Relaxed structures from a DFT study of Al on B's site next to Be on B's site in BN (P63/mmc); at the measured lattice

They can include metastable forms, forms that only their symmetry keeps from distorting, and reference structures, such as a clean host or a free molecule. Many lattices were held, and may come from another functional. Learned potentials proposed many of the starting structures, and made any amorphous part.

A supercell with the defect (1 Al, 82 B, 1 Be and 84 N atoms, charge -1), relaxed in r2SCAN:
168
Lattice="-8.764 6.5056 -6.661 -8.764 6.5056 6.661 8.764 6.5056 -6.661" pbc="T T T"
N 0.037 11.678 -11.748
B -1.23 12.39 -11.738
N -1.229 13.827 -11.727
B -3.768 9.372 -8.379
B -1.251 9.41 -8.401
B -6.267 9.389 -8.31
B 1.255 9.396 -8.299
B 3.755 9.394 -8.307
N -5.015 10.111 -8.297
N -2.506 10.107 -8.344
N 0.002 10.118 -8.29
N 2.503 10.117 -8.299
B -5.014 11.552 -8.303
B -2.508 11.553 -8.314
B -0.001 11.565 -8.292
N -6.265 12.279 -8.303
N -3.759 12.276 -8.308
N -1.255 12.28 -8.305
B -6.266 13.724 -8.303
B -3.761 13.722 -8.307
B -1.256 13.726 -8.303
N -5.013 14.445 -8.306
N -2.508 14.445 -8.3
B -5.013 15.891 -8.297
N -6.265 16.616 -8.313
N 6.27 5.205 -5.065
B -7.479 5.864 -5.065
B 5.008 5.881 -5.056
N -7.481 7.303 -5.052
N 5.012 7.319 -5.059
B -8.737 8.025 -5.052
N -6.198 13.781 -5.057
N -6.235 5.12 -5.031
N -3.734 5.109 -5.008
N -1.236 5.107 -5.002
N 1.263 5.112 -5.009
N 3.761 5.146 -5.032
B -4.984 5.833 -5.022
B -2.485 5.831 -5.009
B 0.015 5.827 -5.008
B 2.512 5.844 -5.028
N -4.982 7.277 -5.022
N -2.486 7.274 -5.003
N 0.008 7.273 -5.015
N 2.505 7.289 -5.035
B -6.227 8.006 -5.033
B -3.734 7.998 -5.016
B -1.24 7.996 -5.006
B 1.255 8 -5.022
B 3.755 8.017 -5.045
B 6.272 8.027 -5.048
N -6.224 9.443 -5.028
N -3.733 9.442 -5.013
N -1.242 9.44 -5.011
N 1.248 9.439 -5.02
N -8.738 9.46 -5.026
N 3.751 9.45 -5.042
B -9.998 10.179 -4.965
B -7.475 10.159 -5.027
B -4.978 10.168 -5.025
B -2.488 10.166 -5.012
B 0.004 10.166 -5.014
B 2.496 10.163 -5.025
N -7.464 11.588 -5.023
N -4.975 11.611 -5.03
N -2.488 11.61 -5.01
N -0.001 11.608 -5.016
B -6.223 12.333 -5.04
B -3.731 12.338 -5.02
B -1.242 12.336 -5.009
N -3.725 13.783 -5.018
N -1.243 13.781 -5.004
B -7.45 14.494 -4.978
B -4.967 14.51 -5.036
B -2.483 14.508 -5.006
N -7.492 15.964 -4.976
N -4.984 15.957 -5.018
B -8.746 16.745 -4.964
B -6.243 16.681 -5.015
B -8.707 12.309 -4.889
N -9.998 11.608 -4.813
N -8.62 13.714 -4.836
N -10.002 16.144 -4.767
B -11.294 12.259 -4.564
Al -9.943 14.55 -4.049
N -11.395 13.55 -3.931
B -11.34 13.661 -2.268
N -9.982 14.476 -2.036
B -8.75 13.725 -1.752
N -12.544 14.453 -1.811
B -2.507 2.888 -1.655
B -0.005 2.886 -1.654
B -15.025 11.559 -1.673
B -12.52 11.552 -1.67
B -10.037 11.558 -1.672
B -7.518 11.562 -1.653
B -2.507 11.56 -1.652
B -0.003 11.56 -1.659
N -13.778 12.279 -1.698
N -11.276 12.258 -1.73
N -8.771 12.288 -1.689
N -6.265 12.285 -1.654
N -3.76 12.284 -1.662
N -1.256 12.284 -1.667
B -13.778 13.732 -1.716
B -3.758 13.729 -1.661
B -1.256 13.729 -1.668
N -5.01 14.454 -1.652
N -2.508 14.453 -1.668
N -3.759 3.611 -1.648
N -1.257 3.611 -1.649
N 1.244 3.609 -1.646
B -6.261 5.059 -1.635
B -3.759 5.058 -1.634
B -1.257 5.057 -1.634
B 1.246 5.053 -1.639
N -7.514 5.78 -1.636
N -5.011 5.78 -1.636
N -2.508 5.78 -1.629
N -0.006 5.778 -1.63
B -7.514 7.226 -1.638
B -5.011 7.227 -1.624
B -2.509 7.226 -1.625
B -0.006 7.224 -1.624
N -8.768 7.945 -1.64
N -6.264 7.949 -1.641
N -3.759 7.948 -1.629
N -1.257 7.947 -1.623
N 1.247 7.944 -1.637
B -11.274 9.386 -1.62
B -8.77 9.391 -1.628
B -6.264 9.394 -1.637
B -3.76 9.393 -1.628
B -1.257 9.392 -1.628
B 1.248 9.39 -1.643
N -12.527 10.103 -1.614
N -10.021 10.108 -1.611
N -7.518 10.117 -1.64
N -5.012 10.116 -1.644
N -2.508 10.116 -1.639
N -0.005 10.114 -1.646
B -5.012 11.56 -1.649
B -6.258 13.728 -1.643
N -15.036 14.451 -1.649
N -7.51 14.454 -1.644
N -6.281 5.086 1.641
B -7.516 5.83 1.637
N -7.53 7.273 1.631
B -8.759 8.001 1.649
B -6.26 7.983 1.645
N -2.491 2.956 1.654
B -3.757 3.662 1.658
B -5.036 5.824 1.697
N -5.075 7.228 1.666
N -11.249 9.447 1.659
N -8.749 9.447 1.655
N -6.241 9.45 1.672
B -12.498 10.172 1.651
B -9.996 10.169 1.658
B -7.485 10.165 1.657
B -4.971 10.194 1.716
N -3.767 5.084 1.756
B -2.504 10.284 1.783
N -3.72 9.552 1.875
Be -3.791 7.988 2.098
N -7.517 5.776 4.991
B -7.517 7.222 4.999
N -8.771 7.946 4.997

A supercell with the defect (83 B, 1 Be and 84 N atoms, charge -1), relaxed in r2SCAN:
168
Lattice="-8.764 6.5056 -6.661 -8.764 6.5056 6.661 8.764 6.5056 -6.661" pbc="T T T"
N 0.004 11.581 -11.655
B -1.276 12.301 -11.655
N -1.339 13.701 -11.654
B -1.251 13.742 -8.35
B -6.261 9.404 -8.313
B -3.756 9.405 -8.324
B -1.252 9.404 -8.331
B 1.252 9.404 -8.331
B 3.756 9.405 -8.325
N -5.008 10.127 -8.323
N -2.504 10.127 -8.328
N 0 10.127 -8.331
N 2.503 10.127 -8.329
B -5.007 11.572 -8.324
B -2.503 11.573 -8.334
B 0 11.573 -8.34
N -6.26 12.295 -8.323
N -3.756 12.296 -8.329
N -1.252 12.295 -8.335
B -6.259 13.741 -8.324
B -3.755 13.742 -8.333
N -5.008 14.464 -8.327
N -2.504 14.464 -8.334
B -5.008 15.91 -8.327
N -6.26 16.633 -8.323
N -6.227 5.051 -4.994
N -3.734 5.067 -4.996
N -1.242 5.068 -4.996
N 1.251 5.069 -4.997
N 3.743 5.068 -4.996
N 6.236 5.051 -4.995
B -7.479 5.795 -4.994
B -4.988 5.793 -4.995
B -2.49 5.794 -4.996
B 0.004 5.793 -4.997
B 2.499 5.794 -4.996
B 4.997 5.793 -4.996
N -7.416 7.196 -4.993
N -4.963 7.237 -4.995
N -2.483 7.239 -4.996
N 0.004 7.239 -4.996
N 2.492 7.239 -4.996
N 4.972 7.237 -4.996
B -6.234 7.949 -4.994
B 6.243 7.949 -4.995
Be -8.76 7.97 -4.994
B -3.733 7.964 -4.995
B -1.242 7.964 -4.996
B 1.251 7.964 -4.996
B 3.743 7.964 -4.996
N -6.248 9.418 -4.995
N -3.743 9.412 -4.996
N -1.244 9.41 -4.996
N 1.253 9.409 -4.996
N 3.752 9.412 -4.996
N -8.76 9.519 -4.995
B -5.008 10.133 -4.996
B -2.498 10.132 -4.996
B 0.004 10.132 -4.996
B 2.507 10.132 -4.996
B -10.005 10.166 -4.995
B -7.515 10.166 -4.995
N -10.025 11.62 -4.995
N -7.494 11.62 -4.995
N -4.997 11.586 -4.996
N -2.495 11.578 -4.996
N 0.005 11.577 -4.997
B -8.76 12.322 -4.995
B -6.248 12.321 -4.996
B -3.749 12.301 -4.996
B -1.246 12.3 -4.997
N -3.744 13.746 -4.996
N -1.245 13.744 -4.997
N -8.76 13.768 -4.995
N -6.247 13.764 -4.996
B -10.015 14.484 -4.995
B -7.505 14.484 -4.995
B -4.993 14.473 -4.996
B -2.495 14.468 -4.997
N -10.017 15.923 -4.995
N -7.503 15.923 -4.995
N -4.988 15.912 -4.995
B -6.242 16.633 -4.995
B -8.76 16.655 -4.995
B -2.503 2.898 -1.652
N -3.756 3.622 -1.662
N -1.252 3.622 -1.655
N 1.252 3.622 -1.655
B -6.261 5.068 -1.673
B -3.757 5.067 -1.663
B -1.252 5.066 -1.655
B 1.252 5.066 -1.655
N -7.512 5.79 -1.675
N -5.008 5.79 -1.669
N -2.504 5.79 -1.662
N 0 5.79 -1.659
B -7.513 7.236 -1.69
B -5.009 7.236 -1.673
B -2.505 7.235 -1.663
B 0 7.234 -1.659
N -8.764 7.959 -1.684
N -6.26 7.959 -1.674
N -3.756 7.959 -1.666
N -1.252 7.958 -1.662
N 1.252 7.958 -1.662
B -11.267 9.404 -1.677
B -8.764 9.403 -1.69
B -6.261 9.404 -1.678
B -3.756 9.405 -1.666
B -1.252 9.404 -1.659
B 1.252 9.404 -1.659
N -12.52 10.127 -1.667
N -10.016 10.127 -1.674
N -7.512 10.127 -1.675
N -5.008 10.127 -1.668
N -2.504 10.127 -1.662
N 0 10.127 -1.659
B -15.025 11.573 -1.656
B -12.521 11.572 -1.666
B -10.016 11.571 -1.675
B -7.512 11.571 -1.675
B -5.007 11.572 -1.667
B -2.503 11.573 -1.657
B 0 11.573 -1.651
N -13.772 12.296 -1.661
N -11.268 12.295 -1.667
N -8.764 12.295 -1.67
N -6.26 12.295 -1.668
N -3.756 12.296 -1.662
N -1.252 12.295 -1.656
B -13.773 13.742 -1.657
B -11.269 13.741 -1.667
B -8.764 13.74 -1.67
B -6.259 13.741 -1.667
B -3.755 13.742 -1.658
N -15.024 14.464 -1.656
N -12.52 14.464 -1.663
N -10.016 14.464 -1.667
N -7.512 14.464 -1.668
N -5.008 14.464 -1.664
N -2.504 14.464 -1.657
B 0 2.898 -1.64
B -1.251 13.742 -1.641
N -2.507 2.912 1.666
B -3.748 3.627 1.665
N -6.26 5.073 1.665
N -3.758 5.08 1.665
B -7.509 5.794 1.664
B -5.007 5.795 1.665
B -2.507 5.815 1.665
N -7.511 7.238 1.664
N -5.012 7.241 1.665
N -2.509 7.259 1.665
B -8.759 7.961 1.664
B -6.261 7.962 1.664
B -3.762 7.968 1.665
N -11.255 9.406 1.664
N -8.759 9.405 1.664
N -6.264 9.406 1.664
N -3.767 9.406 1.665
B -12.505 10.131 1.665
B -10.008 10.13 1.664
B -7.511 10.13 1.664
B -5.014 10.131 1.665
B -2.513 10.128 1.666
N -7.512 5.79 5.006
B -7.513 7.236 5.021
N -8.764 7.959 5.016
